Simulation summary

With r2SCAN, we obtain for Y3Ag3In8 (Immm) a width of the photon-energy range with hyperbolic dispersion of 0.00 eV and an interband ε_2 averaged over 800–2500 nm of 44.

Calculations on Ca3MgAg2 (P4/mmm) with r2SCAN yield a width of the photon-energy range with hyperbolic dispersion of 0.00 eV and an interband ε_2 averaged over 800–2500 nm of 8.9.

With r2SCAN, we obtain for BaIr2In3 (Cmcm) a width of the photon-energy range with hyperbolic dispersion of 0.00 eV and an interband ε_2 averaged over 800–2500 nm of 38.

Calculations on Mg6Zn5Ga (Cmmm) with r2SCAN yield a width of the photon-energy range with hyperbolic dispersion of 0.00 eV and an interband ε_2 averaged over 800–2500 nm of 58.

Calculations on Y2PdZn5 (Cmcm) with r2SCAN yield a width of the photon-energy range with hyperbolic dispersion of 0.00 eV and an interband ε_2 averaged over 800–2500 nm of 58.

With r2SCAN, we obtain for MnAuZn4 (P6/mmm) a width of the photon-energy range with hyperbolic dispersion of 0.00 eV and an interband ε_2 averaged over 800–2500 nm of 43.

With r2SCAN, we obtain for Ce2YNi2Si2 (R-3m) a width of the photon-energy range with hyperbolic dispersion of 0.00 eV and an interband ε_2 averaged over 800–2500 nm of 41.

Calculations on Ba2Cu6As5 (I4/mmm) with r2SCAN yield a width of the photon-energy range with hyperbolic dispersion of 0.00 eV and an interband ε_2 averaged over 800–2500 nm of 20.

With r2SCAN, we obtain for Y2AuGa7 (P4mm) a width of the photon-energy range with hyperbolic dispersion of 0.00 eV and an interband ε_2 averaged over 800–2500 nm of 62.

Calculations on La2Au3Ga (Pmm2) with r2SCAN yield a width of the photon-energy range with hyperbolic dispersion of 0.00 eV and an interband ε_2 averaged over 800–2500 nm of 44.

Calculations on Sr2RhIrIn4 (Amm2) with r2SCAN yield a width of the photon-energy range with hyperbolic dispersion of 0.00 eV and an interband ε_2 averaged over 800–2500 nm of 28.

Calculations on NbNi6Zn (P4/mmm) with r2SCAN yield a width of the photon-energy range with hyperbolic dispersion of 0.00 eV and an interband ε_2 averaged over 800–2500 nm of 51.

Calculations on Sc5Al (P4/mmm) with r2SCAN yield a width of the photon-energy range with hyperbolic dispersion of 0.00 eV and an interband ε_2 averaged over 800–2500 nm of 35.

With r2SCAN, we obtain for YCd3 (Cmcm) a width of the photon-energy range with hyperbolic dispersion of 0.00 eV and an interband ε_2 averaged over 800–2500 nm of 37.

Calculations on BaAu2Al2 (I4/mmm) with r2SCAN yield a width of the photon-energy range with hyperbolic dispersion of 0.00 eV and an interband ε_2 averaged over 800–2500 nm of 17.

With r2SCAN, we obtain for Zr4CNS2 (P-3m1) a width of the photon-energy range with hyperbolic dispersion of 0.00 eV and an interband ε_2 averaged over 800–2500 nm of 25.

With r2SCAN, we obtain for MgIr2Zn3 (Cmmm) a width of the photon-energy range with hyperbolic dispersion of 0.00 eV and an interband ε_2 averaged over 800–2500 nm of 22.

With r2SCAN, we obtain for Sr3Pd3In (Cmcm) a width of the photon-energy range with hyperbolic dispersion of 0.00 eV and an interband ε_2 averaged over 800–2500 nm of 34.

Calculations on Ta11Nb4B20 (Immm) with r2SCAN yield a width of the photon-energy range with hyperbolic dispersion of 0.00 eV and an interband ε_2 averaged over 800–2500 nm of 33.

With r2SCAN, we obtain for Au2SbTe (R-3m) a width of the photon-energy range with hyperbolic dispersion of 0.00 eV and an interband ε_2 averaged over 800–2500 nm of 39.

With r2SCAN, we obtain for MnNi5Sb (P4/mmm) a width of the photon-energy range with hyperbolic dispersion of 0.00 eV and an interband ε_2 averaged over 800–2500 nm of 49.

With r2SCAN, we obtain for La8IrGa2 (C2/m) a width of the photon-energy range with hyperbolic dispersion of 0.00 eV and an interband ε_2 averaged over 800–2500 nm of 48.

Calculations on InGa8Al2 (C2/m) with r2SCAN yield a width of the photon-energy range with hyperbolic dispersion of 0.00 eV and an interband ε_2 averaged over 800–2500 nm of 85.

Calculations on SnBiSb2 (P4/mmm) with r2SCAN+rVV10 yield a width of the photon-energy range with hyperbolic dispersion of 0.00 eV and an interband ε_2 averaged over 800–2500 nm of 67.